Calculated properties

Within PBEsol on r2SCAN+rVV10 geometries, an unsupported (011) nanosheet comprising 8 cationic layers of orthorhombic Pca21-Hf0.5Zr0.5O2 (polar axis c, Hf and Zr in alternate planes, with 2 H2O taken up on each face and 1 × (H⁺ taken off on the positive face and H⁺ added on the negative face) per 37 Å² cell) (remark: not checked against measurements; the bare film is only metastable) is found to have a ΔE per cell for H2O uptake by the bare film (ΔE < 0 is favorable) of -6.661 eV.